Within r²SCAN+rVV10//rev-vdW-DF2, the reaction Mo(CO)6* → Mo(CO)5* + CO* on Si-terminated tetragonal MoSi2(112) precovered with 3.6 N(CH3)2 per nm² (supercell area of 1.65 nm²) (remark: the same calculation in rev-vdW-DF2 missed its lab check on clean surfaces' barriers; it binds differently on the clean surface) is found to have a ΔETS relative to the clean surface (gas-phase reference for both) of 0.72 eV.

Within r²SCAN ΔSCF on r²SCAN+rVV10 geometries, an N atom (in a molecule with no bond to the surface; bonded to 2 C and Ta; N-C 1.45 Å, N-Ta 1.98 Å) of intact adsorbed Ta(NMe2)5 on hydroxylated α-Al2O3(0001) (15.3 bridging OH/nm²) (adsorbate coverage of 0.73 per nm²) (remark: not checked against measurements) is found to have a core-level N 1s binding-energy shift (relative to N bonded to 2 C and Ta in gaseous Ta(NMe2)5, 1.45, 1.45 and 1.98 Å from its heavy neighbours) of -0.58 eV, an initial-state part of the N 1s shift (relative to N bonded to 2 C and Ta in gaseous Ta(NMe2)5, 1.45, 1.45 and 1.98 Å from its heavy neighbours) of 0.00 eV and a final-state (screening) part of the N 1s shift (relative to N bonded to 2 C and Ta in gaseous Ta(NMe2)5, 1.45, 1.45 and 1.98 Å from its heavy neighbours) of -0.58 eV.

Within r²SCAN ΔSCF on r²SCAN+rVV10 geometries, a C atom (in C8H17FeN2; bonded to 2 N and C) of the adsorbed product of the step O-H* + Fe(iPr-amd)2 → O-Fe(iPr-amd)* + HiPr-amd (iPr-amd = N,N'-diisopropylacetamidinato) on (101) face of alpha-cristobalite SiO2 carrying 4.9 hydroxyls per square nanometre as single silanols (adsorbate coverage of 0.61 per nm²) (remark: not checked against measurements; the product may have lower forms) is found to have a C 1s initial-state shift vs. C bound to 4 H in CH4(g) of 3.33 eV.

interstitial oxygen near the interface between amorphous HfO2 and the underlying amorphous In3GaZn2O8 (4.3 Å into the amorphous In3GaZn2O8 layer from interface #2, charge-+2 geometry bonded to 1 In + 2 O, charge--2 geometry bonded to 3 In + 1 Zn) was studied in HISS (remark: one site in one model; includes a wider rearrangement of the stack; not converged with the cell's size; the same calculation in HSE06 missed its lab check), where its defect effective U parameter centered on charge state -1 equals -0.99 eV.

An O atom (bonded to 2 In, 1 Ga and 1 Zn; 2.64 Å from the defect) at interstitial H (charge -1; as H on metal; nearest metals In at 1.8 Å, Ga at 1.9 Å, Zn at 2.5 Å, Zn at 3.2 Å and In at 3.3 Å) in amorphous In-Ga-Zn oxide (In:Ga:Zn = 2:1:3) was studied in r2SCAN meta-GGA (remark: such values missed their lab check; a learned potential made the glass; usually not the lowest form at this charge; includes a lasting rearrangement of the glass), where its ¹⁷O quadrupole coupling C_Q (eQV_zz/h) equals 3.12 MHz and its electric field gradient asymmetry parameter equals 0.76.

three-coordinated Si defect (2 × Si, 1 × O neighbors) near the interface of Si(001) with HfSiO4 (0.6 Å into the Si from interface 2, the lower (001) face of Si against HfSiO4, total charge 0, reaction: Si• + H2S → Si-SH + H) was studied in RPBE (remark: one path at one site in one model; the bonds that change differ from those named; the released atom ends up bonded, not free; not checked against measurements), where its Ea,rev equals 0.68 eV.

Within r2SCAN meta-GGA, a Ga atom (neighbours O at 1.83, 1.86, 2.00 and 2.19 Å; H at 1.67 Å; nearest metal Ga at 2.96 Å; 1.67 Å from the defect) at an O vacancy holding one H (charge 0; as H on metal; the missing O was bonded to 2 Ga and 1 Zn; nearest metals Zn at 1.7 Å, Ga at 2.1 Å, Ga at 2.1 Å, Ga at 3.4 Å and Zn at 3.4 Å) in amorphous Ga-Zn oxide (Ga:Zn = 1:2) (remark: a learned potential made the glass; it may ionize in a larger cell; this form is never the stable one in HSE06) is found to have a site-projected s spin magnetisation (PAW sphere) of 0.020 electrons, a p-orbital spin population in the atom's PAW sphere of 0.028 electrons and a d-orbital spin population in the atom's PAW sphere of 0.004 electrons.

Nb on Zr's site next to Si on Zr's site in monoclinic ZrO2 [P21/c] (charge -1, spin 1, about C1 symmetry, nucleus: Zr with 7 O at 2.07 to 2.26 Å, 3.45 Å from the atom with the most spin) was studied in PBEsol on HSE06 geometries (remark: not checked against measurements), where its ⁹¹Zr nuclear quadrupole coupling constant (NQCC) equals -19.5 MHz.